Calculated properties

Q: What does SevenNet-l3i5 (machine-learned potential) give for cubic Zn$_3$PdN (Pm$\bar{3}$m)?
A: The compression modulus is 152 GPa.

Q: What does DFT (PBEsol) give for rhombohedral Zn$_3$HgS$_2$Te$_2$ (R3m)?
A: The compression modulus is 55 GPa.